At the MS2 level, the (100) surface of GeSi₄Sn (Imm2, No. 44) (4.0-Å-thick slab passivated with hydrogen) shows an electron affinity χ of 3.09 eV.

At the WC level, the (110) surface of CaCrO4 (I41/amd) (5.2 Å film) (remark: doubtful) shows an electron affinity χ of 4.62 eV.

According to DFT (LDA), a sheet of Bi2Sb2STe5 (Pm) (1 layer) (remark: doubtful) has an electron affinity χ of 4.82 eV.

At the LAK level, the (110) surface of vacancy-ordered double perovskite Br₆Cs₂Pt (Fm3̄m, No. 225) (15.0 Å thin film) shows an electron affinity χ of 5.02 eV.

According to DFT-PBEsol, an atomically thin sheet of Mo₂S₅SeW (remark: doubtful) has an electron affinity χ of 3.94 eV.

According to DFT-PBEsol, the (010) surface of Al3NPSb (Cm) (7.3 Å film) has an electron affinity χ of 4.04 eV.

According to HSE03, an atomically thin sheet of OTl₂ (R3̄m, No. 166) (3L) has an electron affinity χ of 3.89 eV.

According to HSE06@PBE, the (111) surface of vacancy-ordered double perovskite Cl₆Rb₂Te (Fm3̄m, No. 225) (12.2 Å thin film) has an electron affinity χ of 3.24 eV.

At the DFT (LDA) level, an atomically thin sheet of Ga₃H₂P₃ (R3m, No. 160) (1 layer thick) (remark: doubtful) shows an electron affinity χ of 2.45 eV.

As measured, HfO2 (phase not stated) has an electron affinity of 2.5 eV. At the DFT-PBE level, the (001) surface of rutile HfO₂ (4.8 Å thin film) shows an electron affinity χ of 2.06 eV.

Measurements on SZn (cubic, F-43m) find an electron affinity of 3.9 eV (298 K). According to DFT-PBE, the (112̄0) surface of 15R-SZn (3.8 Å thin film) has an electron affinity χ of 3.22 eV.

According to DFT-PBEsol, the (112̄0) surface of As₂GaIn₂Sb (P3m1, No. 156) (8.6 Å thin film) has an electron affinity χ of 3.96 eV.

At the DFT-r2SCAN level, the (112̄0) surface of AlGaInP₃ (P3m1, No. 156) (4.0 Å thin film) shows an electron affinity χ of 3.67 eV.

According to DFT-PBEsol, the (100) surface of ordered Zr₀.₅Ti₀.₅O₂ (Pmma, No. 51) (3.9 Å thin film) has an electron affinity χ of 4.28 eV.

At the PW91 level, an atomically thin sheet of GeSb₂Te₄ shows an electron affinity χ of 4.21 eV.

According to PBE+D2, an atomically thin sheet of ordered In₀.₅Ga₀.₅S (P3m1, No. 156) (2L) has an electron affinity χ of 4.69 eV.

At the PBE+D3 level, an atomically thin sheet of ordered Sb₂S₁.₅Te₁.₅ (Cm, No. 8) (2L) (remark: doubtful) shows an electron affinity χ of 5.51 eV.

At the HSEsol level, the (11-20) surface of Al2PAs (R3m) (4.0 Å film) shows an electron affinity χ of 3.55 eV.

According to PBE0@PBE, the (010) surface of GeN₄Si₂ (P2₁/m, No. 11) (4.4 Å thin film) has an electron affinity χ of 4.56 eV.

According to DFT (LDA), an atomically thin sheet of MoSSe has an electron affinity χ of 4.38 eV.

According to HSE06@PBE, the (100) surface of matlockite-type BaClF (P4/nmm, No. 129) (8.9 Å thin film) has an electron affinity χ of 1.04 eV.

According to LAK, the (11-20) surface of InGaAsSb (R3m) (8.8 Å film) has an electron affinity χ of 3.80 eV.

According to DFT-HSE06, a sheet of In2TeSe (R3m) (1 layer) (remark: doubtful) has an electron affinity χ of 4.15 eV.

According to PBE+D3(BJ), the (100) surface of ordered Ga₀.₈Al₀.₂P (I4̄m2, No. 119) (5.8 Å thin film) has an electron affinity χ of 5.05 eV.

According to HSE06@PBE, an atomically thin sheet of tetradymite-type Bi₂Se₂Te (3L) has an electron affinity χ of 4.61 eV.

According to DFT-PBE, the (112̄0) surface of CaGa₂GeTe (P6₃mc, No. 186) (8.5 Å thin film) has an electron affinity χ of 3.71 eV.

According to rev-vdW-DF2, an atomically thin sheet of HSi (P3̄m1, No. 164) (5L) has an electron affinity χ of 3.32 eV.

According to DFT-PBEsol, the (112̄0) surface of ordered HgS₀.₅Te₀.₅ (P3m1, No. 156) (4.4 Å thin film) has an electron affinity χ of 3.79 eV.

According to DFT-PBE, the (100) surface of HfSnO4 (Cmmm) (6.7 Å film) has an electron affinity χ of 5.85 eV.

At the DFT-PBE level, the (110) surface of MgHf2N3I (P4/mmm) (4.5 Å film) shows an electron affinity χ of 3.55 eV.

Measurements on Cs2O (phase not stated) find an electron affinity of 0.6 eV (approximate, layer in S-1 photocathode). According to HSEsol, the (001) surface of Cs2O (Pnnm) (10.5 Å film) has an electron affinity χ of 0.96 eV.

According to r²SCAN+rVV10, the (101̄0) surface of ordered Ge₀.₇₅Si₀.₂₅ (P6₃mc, No. 186) (3.5-Å-thick slab passivated with hydrogen) has an electron affinity χ of 3.19 eV.